Simulation summary

We ran DFT-PBEsol on the (11-20) surface of TiMoN2 in P-6m2, #187 (5.7 Å thick) and found that its work function is 4.04 eV.
When a sheet of NbW2S4Se2 in Cm (2 layers) is calculated with r²SCAN+rVV10+SOC (remark: doubtful), the work function is 5.95 eV.
When the (11-20) surface of TaNbC in P3m1, #156 (4.7 Å thick) is calculated with DFT-PBE, the work function is 3.53 eV.
When the (101) surface of TiV4Si3 in I4/mcm (10.6 Å film) is calculated with DFT (LDA), the work function is 4.51 eV.
When a (0001)-oriented film of NbSi2 (niobium disilicide) (~9 Å thick) is calculated with DFT-PBEsol, the work function is 4.05 eV.
When the (11-20) surface of MoRu in P-6m2 (6.9 Å film) is calculated with DFT-PBE, the work function is 4.14 eV.
In experiments on WO2 (P21/c), the work function is 4.95 eV. When the (001) surface of rutile WO2 in P42/mnm (4.0 Å film) is calculated with DFT-PBEsol, the work function is 3.20 eV.
When a (100)-oriented film of WMoSi4 (film thickness ca. 8 Å, Miller indices {001} in the underlying tetragonal lattice, Al substitution at the outermost Si positions) is calculated with optB86b-vdW, the work function is 3.45 eV.
When a (111) film of Zr3Al (about 8 Å thick, with Cd for the outermost Al) is calculated with DFT-PBE, the work function is 4.03 eV.
We ran PW91 on the (100) surface of La2NiS4 in I4/mmm, #139 (4.7 Å thick) (remark: doubtful) and found that its work function is 5.16 eV.
Experiment gives VO2 (P21/c) a work function of 4.81 eV. We ran PBE+U on the (100) surface of tetragonal rutile vanadium dioxide (4.6 Å thick) (remark: doubtful) and found that its work function is 5.37 eV.
When the (001) surface of Ag2Cd in Immm, #71 (9.0 Å thick) is calculated with DFT-PBE, the work function is 4.18 eV.
As measured, FeNi4 (Fm-3m) has a work function of 5 eV. When the (001) surface of FeNi4 in Immm (6.1 Å film) is calculated with vdW-DF-cx, the work function is 4.78 eV.
When the (10-10) surface of Mg2PtSi in P63/mmc (11.1 Å film) is calculated with DFT (LDA), the work function is 3.48 eV.
When the (010) surface of CoCuSi2 in Pmc2_1, #26 (5.7 Å thick) is calculated with DFT-PBEsol, the work function is 4.12 eV.
Experiment gives the (001) surface of Al (Fm-3m) a work function of 4.41 eV (fcc, (001) face). We ran DFT-r2SCAN on the (001) surface of Al (aluminum) (10.0 Å thick) (remark: doubtful) and found that its work function is 4.37 eV.
We ran DFT-PBE on the (110) surface of Co3Pd in Pmmm (6.2 Å film) and found that its work function is 4.87 eV.
When the (100) surface of CaBe2Ge2 in P4/nmm, #129 (8.1 Å thick) is calculated with DFT-r2SCAN, the work function is 3.96 eV.
We ran DFT-PBEsol on a Si_Sb center in a sheet of MnBiSbTe4 (1 in every 4 substituted) (remark: doubtful) and found that its work function is 4.44 eV.
We ran WC on the (001) surface of FeB-type TiSi in Pnma (5.0 Å film) and found that its work function is 4.34 eV.
When the (110) surface of NbFeCoSi in F-43m (4.1 Å film) is calculated with DFT-PBEsol, the work function is 4.30 eV.
We ran DFT (LDA) on the (100) surface of Ag2PdSn in Pmmn, #59 (7.0 Å thick) and found that its work function is 4.90 eV.
We ran DFT-PBEsol on the (010) surface of Ti3MoN2 in Imm2 (4.1 Å film) and found that its work function is 3.35 eV.
We ran DFT-PBEsol on the (100) surface of BaMg2Pb2 in P4/nmm, #129 (9.9 Å thick) and found that its work function is 3.52 eV.
When the (010) surface of WRuO4 in Cmmm, #65 (13.7 Å thick) is calculated with DFT-PBEsol, the work function is 5.35 eV.
When the (100) surface of AuCuBi in P4/nmm, #129 (6.3 Å thick) is calculated with DFT-PBEsol, the work function is 4.50 eV.
Experiment gives CrSi2 (C40, P6222) a work function of 3.9 eV. We ran DFT-PBEsol on the (0001) surface of C40 chromium disilicide (4.2 Å thick) (remark: doubtful) and found that its work function is 4.30 eV.
When the (100) surface of famatinite-type Cu3SbSe4 (11.3 Å thick) is calculated with DFT-r2SCAN (remark: doubtful: the cell's symmetry or starting geometry may have kept it from a lower structure), the work function is 5.53 eV.
When the (100) surface of In2GaNSb2 in I-4m2, #119 (8.2 Å thick) is calculated with DFT-PBEsol, the work function is 4.14 eV.
When the (001) surface of PdNi2 in C2/c, #15 (6.3 Å thick) is calculated with DFT-PBEsol, the work function is 5.18 eV.
We ran PBE+U on the (11-20) surface of CuZnO2 in P3m1, #156 (9.6 Å thick) and found that its work function is 5.74 eV.
We ran DFT (LDA) on a (001)-oriented film of TiSi2 (titanium disilicide) (about 9 Å thick, with hafnium in place of the outermost titanium) and found that its work function is 3.87 eV.